PBE+D3(BJ) gives SnZnO₂ in #99 a unit-cell parameter a of 3.880 Å, a c-axis lattice parameter of 4.468 Å, a density ρ of 5.335 g/cm3 and an average nearest-neighbor distance ⟨d_NN⟩ of 2.071 Å.

DFT-r2SCAN gives IrPt3Si4 in Pm (+2.4% biaxial strain in the (010) plane) a unit-cell parameter a of 5.644 Å, a b-axis length of 3.500 Å, a c-axis lattice parameter of 6.132 Å, a density ρ of 12.20 g/cm3, an average nearest-neighbor distance ⟨d_NN⟩ of 2.422 Å and a shortest Ir nearest-neighbour distance of 2.407 Å.

DFT-PBEsol predicts that stannite Cu2ZnGeSe4 in I-42m (+1.5% biaxial strain in the (001) plane) has a unit-cell parameter a of 5.646 Å, a c-axis lattice parameter of 10.88 Å, a density ρ of 5.561 g/cm3, an average nearest-neighbor distance ⟨d_NN⟩ of 2.397 Å, a shortest Ge nearest-neighbour distance of 2.430 Å and a d_max from Ge to its first coordination shell of 2.430 Å. Experiment gives unstrained Cu2ZnGeSe4 (stannite, I-42m) a = 5.61, c = 11.047 Å (300 K). Experiment gives unstrained Cu2ZnGeSe4 (tetragonal stannite, I-42m) a density of 5.5 g/cm³ (observed).

DFT-PBE predicts that Mg₃Mn₂In in #227 has a unit-cell parameter a of 12.46 Å.